Simulation summary

Formula; Space group; Method; 400–700 nm absorption cross section per volume of a sphere in water in the small-particle limit [μm²/μm³]; 700–1350 nm absorption cross section per volume of a sphere in water in the small-particle limit [μm²/μm³]
CaAgGa6; #123; r²SCAN; 11; 4.2
Sc5P4O; #79; r²SCAN; 12; 7.3
Sc2Mg3Au2Zn; #115; r²SCAN; 21; 5.8
SrNi3Cu9; #12; r²SCAN; 19; 5.0
Ti4InGe7; #119; r²SCAN; 9.4; 3.4
γ-CuTi-type ZrAg; -; r²SCAN; 12; 4.5
Ti4Mo3Rh; #47; r²SCAN; 12; 4.2
YbMnGe; Pnma; r²SCAN; 14; 4.6
Mn2TiGa; #123; r²SCAN; 15; 4.5
Ca4Mg3Zn; #123; r²SCAN; 34; 7.5
LuPdGa2; #63; r²SCAN; 17; 5.6
Ca2AuAl; #11; r²SCAN; 40; 5.0
Sc4GaC2Sb; #187; r²SCAN; 21; 5.4
CaNi4Cu; P-6m2; r²SCAN; 19; 4.4
Mg2Rh4In2B; I4/mmm; r²SCAN; 20; 5.7
Au2Zn2Al; #59; r²SCAN; 21; 1.7
Ca6CuIn5; #65; r²SCAN; 25; 6.9
LaRhGa2; #65; r²SCAN; 23; 5.3
V6Mo5Ni; #71; r²SCAN; 10; 2.8
Au6Ge2Sb; #12; r²SCAN; 9.9; 2.0
In; #69; r²SCAN; 5.3; 1.1
CaAuIn3; I4mm; r²SCAN; 13; 4.6
Hf3InC2 MAX phase; -; r²SCAN; 15; 6.5
Hf4VIr3; #139; r²SCAN; 13; 5.1